Computed values

RPBE-D3//r2SCAN+rVV10 run on HCl adsorbed on amorphous InGaZnO4 with 6.9 OH per nm², coverage 0.86 per nm², intact (remark: not checked against measurements; one small patch, and a learned potential made the glass; the surface is metastable, as it has a lower form; at best metastable, as a reacted form is lower in r2SCAN+rVV10) finished: adsorption energy (negative if bound) = -0.26 eV
RPA+rSE@PBEsol//r2SCAN+rVV10 run on SiCl4 adsorbed on silanol-terminated α-quartz SiO2(0001), 9.7 geminal Si–OH nm⁻², associative (non-dissociative) adsorption at 0.70 nm⁻² (remark: not checked against measurements) finished: adsorption energy (negative if bound) = -0.33 eV
RPBE//rev-vdW-DF2 run on cod adsorbed on Ir(211), cod: 1,5-cyclooctadiene (remark: the same calculation in rev-vdW-DF2 missed its lab check) finished: adsorption energy E_ads (negative = bound) = -1.50 eV, formation energy referenced to gas-phase CH4 and H2 = 7.80 eV
rev-vdW-DF2 run on Si-terminated MoSi2(10-11) slab (hexagonal bulk structure) with CH3CH2CH2CH3 adsorbed (remark: this method missed its lab check) finished: adsorption energy E_ads (negative = bound) = -0.40 eV, formation energy referenced to gas-phase CH4 and H2 = 1.55 eV
r2SCAN+rVV10//rev-vdW-DF2 run on Hacac adsorbed on Si-terminated MnP-type RhSi(011) (axes b < a < c), Hacac: acetylacetone (enol) (remark: the same calculation in rev-vdW-DF2 missed its lab check) finished: adsorption energy E_ads (negative = bound) = -1.68 eV, energy of formation from CH4(g), H2O(g) and H2(g) = 4.34 eV
rev-vdW-DF2//r2SCAN+rVV10 run on C2F4 on the hydroxylated (0001) face of alpha-phase Al2O3 bearing 15.3 bridging OH nm⁻², associative (non-dissociative) adsorption at 0.73 nm⁻² (remark: not checked against measurements) finished: adsorption energy (negative if bound) = -0.37 eV
RPBE-D3//r2SCAN+rVV10 run on In(acac)3 adsorbed on bare wurtzite ZnO(10-10), coverage 0.54 per nm², intact (remark: not checked against measurements; partly dissociated, with a bond stretched by over 18%) finished: adsorption energy (negative if bound) = -3.70 eV
r2SCAN+rVV10 run on Mo(CO)6 adsorbed on Si(100)-(2×1) with one OH and one H per dimer, all OH on the same side of the row, associative (non-dissociative) adsorption at 0.85 nm⁻² (remark: not checked against measurements) finished: adsorption energy (negative if bound) = -0.48 eV